1. α-cristobalite SiO2(101) with 4.9 single silanols per nm², reaction O-TaCl4* + AlHMe2 → O-TaHCl3* + AlMe2Cl (ligand swap with a co-reactant; following O-H* + TaCl5 → O-TaCl4* + HCl; the grafted Ta is bonded to one O and one OH of the surface), 1.63 nm² cell: ωB97M-V//r²SCAN+rVV10 (remark: not checked against measurements; the saddle may be that of another motion) activation barrier (from the adsorbed state) 0.57 eV, transition-state energy (relative to the separated reactants) -0.71 eV, reverse barrier (from the adsorbed products) 0.92 eV, overall barrier (largest rise from any state to a later one, desorption included) 1.18 eV
2. β-Si$_{3}$N$_{4}$(0001) with respective NH$_{2}$ and NH surface densities of 6.0 and 6.0 nm⁻², reaction N-Zr(NMe2)3* + N2H4 → N-Zr(NMe2)2(NHNH2)* + HNMe2 (co-reactant's ligand exchange; following N-H* + Zr(NMe2)4 → N-Zr(NMe2)3* + HNMe2; the grafted Zr is bonded to one NH and one NH2 of the surface), 1.50 nm² surface cell: r²SCAN+rVV10 (remark: this method missed its lab check on barriers) activation barrier (from the adsorbed state) 1.02 eV, transition-state energy (relative to the separated reactants) 0.10 eV, reverse barrier (from the adsorbed products) 0.41 eV
3. Ge(111), with one Br on each top Ge atom, etch step (*Ge)2GeBr2 + H2O(g) → (*Ge)GeBr2(OH) + *GeH (H2O breaking the Ge-Ge back bond; once the site has reacted with 1 Br2), 1.25 nm² cell: RPBE//r²SCAN+rVV10 (remark: r2SCAN+rVV10 missed its lab check on barriers; a barrierless path may exist; a higher saddle may lie on the way; an adsorbed atom starts beneath the surface; includes the strain of a crowded layer; other bonds change too; the saddle covers only a later part of the step) activation barrier (from the start of the path) 1.13 eV, transition-state energy (relative to the separated reactants) -1.99 eV
4. dimerized Si(100)-(2×1) with one terminal Si-Br bond per dimer atom, etch step (*Si)2SiBr2 + HF(g) → (*Si)SiBr2F + *SiH (HF breaking the Si-Si back bond; once the site has reacted with 1 Br2), 1.18 nm² supercell: r²SCAN+rVV10 (remark: this method missed its lab check on barriers; includes the strain of a crowded layer; one ligand starts as a bridge to another atom) activation barrier (from the adsorbed state) 1.73 eV, transition-state energy (relative to the separated reactants) 1.52 eV, reverse barrier 2.27 eV